First-principles data

Sc2Li4O5 (space group R3m, rhombohedral)
functional: DFT-r2SCAN
cell volume per atom: 10.0 Å³/atom

Pr2SiP (space group Cmcm)
functional: DFT-r2SCAN
remark: another defect is cheaper
minimum swap energy ΔE_swap over pairs of unlike atoms: 7.15 eV

wurtzite-stannite MgCu2SiS4
functional: DFT-r2SCAN
bulk modulus B: 80 GPa

Th2AsTe2 (space group P-3m1, trigonal)
functional: r²SCAN+rVV10
net spin moment: 0.00 μ_B/atom